DFT results

1. Cd5S2SeTe2 [No. 160]: PET-MAD-S 1.6 (machine-learned potential) modulus of rigidity (Hill average) 15.40 GPa, isotropic Young's modulus in the Voigt–Reuss–Hill (VRH) scheme 41.62 GPa, c11 70.23 GPa, c12 34.98 GPa, c13 32.55 GPa, c33 79.75 GPa